Calculated properties

compound & space group & functional & result \\
\hline
hexagonal CaAuAs & P$\bar{6}$m2, no. 187 & optB88-vdW & formation energy -0.88 eV per atom \\
InAlBSb3 & Cm & DFT-LDA & density of states within about 0.2 eV of the Fermi level 0.037 states/eV per atom \\
orthorhombic ordered In$_{0.4}$Al$_{0.6}$P & Imm2, no. 44 & GGA-PBEsol & hole mass (harmonic mean over directions) 0.294 m_e; shear modulus (Hill average) 39.77 GPa; Young's modulus (Hill average) 102.1 GPa; Poisson's ratio (Hill average) 0.283; Vickers hardness (empirical estimate) 6.005 GPa \\
Y4GaPS2 & P2/m & DFT-LDA & volume 21.1 Å³ per atom \\